First-principles data

gaseous MoSCl3, name: trichlorosulfidomolybdenum by ωB97M-V//ωB97X-D3(BJ) (remark: not checked against measurements) → ionization energy without geometry relaxation 8.60 eV, AIE 8.37 eV, vertical electron affinity (VEA) 2.86 eV, adiabatic electron affinity E<sub>ea</sub> 3.27 eV, vertical detachment energy (VDE) of the anion 3.51 eV
gas-phase reaction e + As(SiH<sub>3</sub>)<sub>2</sub> → SiH<sub>3</sub>⁺ + As(SiH<sub>3</sub>) + 2e by CCSD(T)//ωB97X-D3(BJ) (remark: not checked against measurements) → thermochemical threshold at 0 K 10.68 eV
SiO2 (space group P3121), cleavage on the (10-11) plane, α-quartz structure, a corrugated cut whose sides interlock by 0.76 Å, with O outermost on both sides by r²SCAN (remark: not checked against measurements; the electronic state may change as the cut opens; this cut was chosen for its relaxed work, and a flat one may break fewer bonds; the indices depend on the axes' setting, which may be turned 180° about c from the usual one) → rigid W<sub>sep</sub> (both faces together, unrelaxed) 6.11 J m-2, separation δ at maximum traction 0.53 angstrom, ideal work of separation per severed bond (no relaxation) 6.45 eV
Mo(110), with half a layer of O in threefold hollows (2×1), S atom (bonded to H and C, and to Mo of the surface) of intact adsorbed PhSH, coverage 0.89 per nm² by r2SCAN ΔSCF on r2SCAN+rVV10 geometries (remark: not checked against measurements) → core-level S 2p3/2 binding-energy shift (relative to S bonded to H and C in gaseous PhSH, after adding the adsorbate-free surface's work function) -0.39 eV, initial-state part of the S 2p3/2 shift (relative to S bonded to H and C in gaseous PhSH, after adding the adsorbate-free surface's work function) 2.20 eV, final-state (screening) part of the S 2p3/2 shift (relative to S bonded to H and C in gaseous PhSH, after adding the adsorbate-free surface's work function) -2.59 eV
LuNi<sub>4</sub>B (space group P6/mmm, No. 191), DFT-r2SCAN optimised crystal structure by r2SCAN + Boltzmann transport with a constant relaxation time (remark: this method missed its lab check on Hall coefficients for a constant mean free path; a component's sign depends on the scattering that is assumed; so anisotropic that a polycrystal's value can lie far from the mean) → low-field ordinary Hall constant at 295 K for a field applied along the a direction (positive if hole-like) 1.58 ×10⁻¹⁰ m³/C, initial slope dρ_H/dB of the ordinary Hall resistivity at 295 K for B ∥ c (negative if electron-like) 2.33 ×10⁻¹⁰ m³/C, orientation-averaged normal Hall coefficient at 295 K (low field, negative for n-type conduction) 1.83 ×10⁻¹⁰ m³/C
reaction GeCl<sub>3</sub>(NiPr<sub>2</sub>)(g) → GeCl<sub>2</sub>(NiPr<sub>2</sub>)(g) + Cl(g) by ωB97M-V//ωB97X-D3(BJ) (remark: not checked against measurements) → bond dissociation energy at 0 K 3.81 eV
vacuum-separated HfO<sub>2</sub> (110) slab containing 2 cation planes and constructed from the tetragonal structure (space group P42/nmc), 3.6 x 3.6 x 5.2 Å reference cell for hkl, uncovered surfaces, symmetry kept fixed by r2SCAN+rVV10 (remark: this method missed its lab check; keeps its phase only while its symmetry is held) → deviation of the cation interplanar spacing d_1,2 from its bulk value (planes indexed from the surface, averaged over the two film surfaces) 3.4 %
oxygen-doped wurtzite Ga<sub>0.75</sub>Sc<sub>0.25</sub>N (12.5% of the anion sites) with 4.17% compensating cation vacancies, cell and ions relaxed to zero stress, single Ga<sub>34</sub>Sc<sub>12</sub>N<sub>42</sub>O<sub>6</sub> SQS cell by DFT-LDA (remark: not checked against measurements) → k<sub>t</sub>^2 8.4 %
HCl/Si(100) at a coverage of 3.4 HCl per nm² (starting from the clean p(2×2) buckled-dimer surface), recoil ejection of SiCl from the surface, whole SiCl group kicked along the outward surface normal, 3 Si–Si bonds to the surface, group's Si atom 1.95 Å below the topmost atom, 1.18 nm² cell, 0 K by r2SCAN molecular dynamics (remark: not checked against measurements) → estimated final outward KE of escaped SiCl following a recoil of 10.13 eV 0.52 eV, estimated final outward KE of escaped SiCl following a recoil of 11.38 eV 3.06 eV
HfZrO4 (space group Pc), F on O's site, an ordered alloy, in its lowest form at each charge by HSE (remark: it may have changed its form; not checked against measurements) → change in defect formation energy at +2% biaxial strain in the (001) plane for charge state -1, with the Fermi level at the VBM -91 meV
[Rh(H2O)6]3+ + Cl- = [RhCl(H2O)5]2+ + H2O (aqueous) by r2SCAN-D4/SMD//B3LYP-D4 with 12 explicit outer waters (remark: the same calculation in ωB97M-V/SMD missed its lab check; the method's mean absolute error on like measurements is 1.9 log units) → log₁₀ K<sub>bind</sub> (25 °C) 3.2
pristine Ta(110), ordered monolayer of the phosphonic acid C6H7O3P (R-PO(OH)2 → RPO3H* + ½ H2, R = phenyl), grafting density 5.21 molecules/nm², 2 per simulation cell by BEEF-vdW on rev-vdW-DF2 geometries (remark: not checked against measurements; a proton has passed between the heads, so the equation gives their average form) → monolayer formation energy per molecule from the uncoated substrate and the vapor (negative values favorable) -2.28 eV